According to transition-state theory on r2SCAN+rVV10, the reaction O-[C3H9Si]* + RuCpEt(CO)2 → O-Ru(C5H5)(CO)2* + [C3H9Si]Et (RuCpEt(CO)2 = dicarbonyl(cyclopentadienyl)(ethyl)ruthenium) at a full inhibitor layer of (dimethylamino)trimethylsilane (bound by SiMe3(NMe2) + H* → SiC3H9* + C2H7N; 2.8 per nm²), less one molecule per cell, on amorphous SiO2 film surface with an areal OH density of 4.1/nm² (1.45 nm² slab cell, gas phase at 10 Pa) (remark: not checked against measurements; from a constrained structure, not a true saddle; one patch of a glass that a learned potential made; the final products' energy is unknown; the slab has a lower form; with estimated vibrations) has a log10 of the net rate per site in s⁻¹, ignoring competing reactions (150 °C) of -52.2, a log10 of the net rate per site in s⁻¹, ignoring competing reactions (250 °C) of -42.5 and a log10 of the net rate per site in s⁻¹, ignoring competing reactions (350 °C) of -35.9.
According to PBE0-D3(BJ)//ωB97X-D3(BJ), gaseous SnBrI3 (name: bromotriiodotin) (remark: not checked against measurements) has a vertical ionization energy of 9.33 eV, an adiabatic ionization energy of 9.14 eV and an adiabatic electron affinity of 2.82 eV.
At the r2SCAN+rVV10 level, antipolar orthorhombic (Pbca) HfO2 with La on 6.25% of the cation sites and Nb on 6.25% of the cation sites (stress-free, one quasi-random Hf28La2Nb2O64 cell) shows an effective coordination number of La of 6.9, a mean bond length of La of 2.370 Å, an effective coordination number of Hf of 6.8, a mean bond length of Hf of 2.136 Å, an effective coordination number of Nb of 6.7 and a mean bond length of Nb of 2.054 Å.
According to scalar-relativistic ωB97M-V, an isolated neutral Be–Cs atom pair (most stable electronic state found, E = 0 for the dissociated atoms) (remark: not checked against measurements) has an interaction energy (2.6 Å apart) of 0.758 eV, an interaction energy (2.8 Å apart) of 0.459 eV, an interaction energy (3 Å apart) of 0.287 eV and an interaction energy (3.25 Å apart) of 0.058 eV.
According to ωB97X-D3(BJ), gaseous CH3CHFCH3 (name: 2-fluoropropane) has a Hirshfeld charge on each CH3 group of 0.03 e, a Hirshfeld charge on the CH group of 0.07 e and a Hirshfeld charge on the F atom of -0.12 e.
According to ωB97M-V/C-PCM//B3LYP-D4 with no outer waters, the solution-phase equilibrium C6H5O⁻ + [Co(H2O)6]²⁺ ⇌ [Co(C6H5O)(H2O)5]⁺ + H2O (solvent: water) (ligand, in any protonation state: phenolate) (remark: the same calculation in ωB97M-V/SMD missed its lab check) has a log10 of the binding constant at 25 °C of 12.9.
According to HISS, interstitial O in amorphous In-Ga-Zn oxide (In:Ga:Zn = 1:1:2) (at a site where it rests at charge 0 as a peroxide ion, with O bonded to Ga at 1.96 Å, Zn at 2.06 Å, and O bonded to Ga at 1.88 Å, Zn at 1.93 Å) (remark: a learned potential made the glass; not checked against measurements, and a related check on crystals missed; one site in one model) has a transition level below conduction band (0/-2) of 1.82 eV and a transition level above valence band (0/-2) of 1.52 eV.
At the PBE0-D3(BJ) level, the gas-phase reaction Si(NMe2)3(NEt2) → SiH(NMe2)3 + EtN=CHMe (remark: not checked against measurements) shows an activation enthalpy at 298 K (one step) of 299.4 kJ/mol and an activation entropy at 298 K and 1 bar (one step) of -16 J/(mol K).
At the CCSD(T)//ωB97X-D3(BJ) level, the gas-phase dissociative electron attachment e⁻ + ZrCl2Br → ZrCl2 + Br⁻ (remark: not checked against measurements) shows a thermochemical threshold energy at 0 K of 1.34 eV.
At the RPBE//rev-vdW-DF2 level, the dissociation of CHOH* into COH* and H* on Si-terminated hexagonal MoSi2(10-11) (remark: not checked against measurements) shows a reaction energy (each species adsorbed separately) of 0.31 eV.
At the scalar-relativistic r2SCAN level, an isolated neutral Ge–As atom pair (lowest state found, φ defined by V(r) = (Z_1Z_2e²/4πε_0r)φ(r)) (remark: not checked against measurements) shows a screening function (0.6 Å apart) of 0.0369, a screening function (0.7 Å apart) of 0.0250, a screening function (0.8 Å apart) of 0.0160, a screening function (0.9 Å apart) of 0.0105, a screening function (1 Å apart) of 0.00712 and a screening function (1.1 Å apart) of 0.00489.
At the r2SCAN+rVV10//rev-vdW-DF2 level, CH2CNC on the (0001) surface of ruthenium precovered with 3.9 CN species per nm² (supercell area of 1.02 nm²) (remark: the same calculation in rev-vdW-DF2 missed its lab check on clean surfaces; the layer rearranges into a higher form than its reference, and a lower one may exist) shows a formation energy (against CH4(g), NH3(g) and H2(g)) of 4.79 eV and a change in adsorption energy from the clean surface (positive if weaker) of 0.65 eV.
According to PBEsol (partly with r2SCAN force constants) + T-matrix and Boltzmann transport, beryllium incorporated on the silicon sublattice in β-trisilicon tetranitride (P63/m, No. 176) (-2 charge state, 1 × 10²⁰ defects per cm³, at 300 K within the relaxation time approximation, excluding scattering by free carriers) (remark: the same calculation in r2SCAN missed its lab check on dopants that give free carriers; the defect's scattering is probably a little low; the change in the bonds probably reaches beyond the atoms calculated; this method makes the pure crystal's conductivity far too high) has a phonon frequency (below which 50% of the heat is carried) of 4.3 THz and a phonon mean free path (below which 50% of the heat is carried) of 250 nm.
At the optB88-vdW//rev-vdW-DF2 level, the reaction MoO2F2* + H* → MoO2F* + HF* on Mo(110) (remark: this method puts whole depositions too far uphill) shows a reaction energy (each species adsorbed separately) of 1.46 eV.
According to binary-encounter-Bethe (BEB) theory on Hartree-Fock orbitals with an ωB97M-V threshold, gaseous BiMe3 (name: trimethylbismuth) (remark: not checked against measurements) has a total electron-impact ionization cross section at 10 eV of 0.470 Å², a total electron-impact ionization cross section at 12 eV of 1.43 Å², a total electron-impact ionization cross section at 15 eV of 2.94 Å², a total electron-impact ionization cross section at 20 eV of 6.29 Å², a total electron-impact ionization cross section at 30 eV of 10.7 Å² and a total electron-impact ionization cross section at 50 eV of 13.8 Å².
According to scalar-relativistic ωB97M-V, an isolated pair of neutral Se and Ag atoms (lowest electronic state found, relative to the separate atoms) (remark: not checked against measurements) has an interaction energy (2.2 Å apart) of -1.919 eV.